Simulation summary

TlFePuO6 (thallium iron plutonium oxide) [P-31c, No. 163] by r2SCAN meta-GGA => cell volume per atom 12.9 Å³/atom